Calculated properties

Compound; Case; Functional; Remark; Result
free-standing ZrO2 slab (parent phase: non-polar orthorhombic Pbcn, orientation: (101), cation layers: 5); indexed with a = 5.0 Å, b = 5.6 Å, c = 5.2 Å, no adsorbates; LDA on r²SCAN+rVV10 geometries; "not checked against measurements; the Pbcn crystal isn't quite a minimum; the film left that phase as it relaxed, and what it became depends on the search"; "slab energy in excess of the bulk crystal divided by the total area of both surfaces 1.494 J/m²; energy with respect to the bulk monoclinic (P21/c) phase 954.3 meV per cation; vacuum-level difference ΔE_vac between the two sides (absolute value) 0.84 eV"
bare Ge(001)-2×1 surface; "reaction Ga (second layer) + Ge (top layer) → Ga (top layer) + Ge (second layer) (direct exchange between the top two layers; the two bonded atoms swap places directly, with no adatom or vacancy to help), 2.56 nm² supercell"; rev-vdW-DF2//r²SCAN+rVV10; not checked against measurements; "E_a 0.78 eV; activation energy for the back reaction 1.06 eV; overall energy barrier (largest rise from any state to a later one) 0.78 eV"
formation of cyclo[C(CH2CH3)CH2CH2CH2CH]* and H* from cyclo[C(CH2CH3)CH2CH2CH2CH2]* on the IrAl(110) facet with Al/Ir termination; -; RPBE//rev-vdW-DF2; not checked against measurements; reaction energy relative to isolated adsorbed species, without coadsorbate interactions -0.69 eV
strontium-doped R3m InGaZnO4 with a dopant concentration of 3.1×10²¹ cm⁻³ (25% of the zinc sites); Ga and Zn on separate crystal planes, periodically arranged neutral dopants, cell fixed to the undoped r2SCAN one, spin-orbit interaction omitted; TASK on r²SCAN geometries; not checked against measurements; "ΔE_V on doping (host-core aligned) -0.292 eV; remaining spectral weight at the top of the valence band 74 %; proportion of the VBM wavefunction residing on Sr 1.9 %; shift of the conduction band minimum on doping, referenced to the host atomic cores 0.177 eV; conduction-band-edge spectral weight after doping 90 %; Sr-projected weight of the conduction-band edge 1.0 %"
the (50-54) twin boundary in WC-type TaN; -; r2SCAN meta-GGA; a lower structure may exist; radius of the largest interstitial hole, to the nearest nucleus 2.12 Å
gas-phase reaction SnMe3(OiPr) → SnMe3(OH) + propene; -; ωB97M(2)//PBE0-D3(BJ); not checked against measurements; enthalpy of reaction at 298 K 62.3 kJ/mol
SiHN(CH3)2* dissociation to SiN(CH3)2* + H* at the (111) surface of molybdenum; -; optB88-vdW//rev-vdW-DF2; not checked against measurements; reaction energy relative to isolated adsorbed species, without coadsorbate interactions -0.25 eV
stepped Si(001)-(2×1) with rebonded SB steps, H-terminated except at the reaction site; reaction PH3(g) → PH2* + H* (dissociative adsorption) at two neighbouring rebonded atoms at a step's foot (bare Si and bare Si), 4.73 nm² supercell; r²SCAN+rVV10; not checked against measurements; "adsorption energy before reaction (negative if bound) -0.96 eV; reaction energy relative to the separated reactants -2.59 eV"
t-Hf0.5Zr0.5O2:Gd (P42/nmc) with 18.8% Gd on the cation sublattice and 4.69% charge-compensating V_O on the O sublattice; fully relaxed, single Hf13Zr13Gd6O61 SQS; GGA-PBEsol; "not checked against measurements; the tetragonal cell is distorted, and is tetragonal only on average; nearer to cubic than to tetragonal"; "shortest pseudocubic lattice parameter 5.132 Å; intermediate pseudocubic lattice constant 5.141 Å; longest pseudocubic axis 5.141 Å"
isolated slab with 6 metal-atom layers built from bulk ferroelectric Pca21 HfO2 in the (010) orientation; polar axis along c, 1 HF adsorbed on each surface per 26 Å² cell; r²SCAN+rVV10; not checked against measurements; "cation Bader charge averaged over cation layer 1 on both sides (layer 1 = outermost) 2.64 e; cation Bader charge averaged over cation layer 2 on both sides (layer 1 = outermost) 2.65 e; cation Bader charge averaged over cation layer 3 on both sides (layer 1 = outermost) 2.66 e"
gaseous Co(acac)⁺; cation of: (acetylacetonato)cobalt; ωB97M-V//ωB97X-D3(BJ); -; ground-state multiplicity 4
intermediate in the aqueous cleavage of the Si-O bond of Si(OSiH3)F2-OSiH3 (a cluster model of SiO2) by water (helped by NH3); "3 further explicit waters, etchant at 1 mol/L, associative path; at this point: adduct"; ωB97M-V/SMD//B3LYP-D4; -; "WBI of the Si–O bond to the leaving group 0.65; net atomic charge of the silicon centre from intrinsic atomic orbitals 1.94 e; IAO charge on the leaving O -1.01 e"